First-principles data

Crystal & Case & Functional & Remark & Vertical ionization energy [eV] & Adiabatic IE [eV] & Vertical EA [eV] & Adiabatic electron affinity (AEA) [eV] & Anion VDE [eV] \\
\hline
gaseous SiBr(OMe) & name: bromo(methoxo)silicon & PBE0-D3(BJ)//ωB97X-D3(BJ) & not checked against measurements & 9.39 & 8.84 & 0.33 & 0.70 & 1.17 \\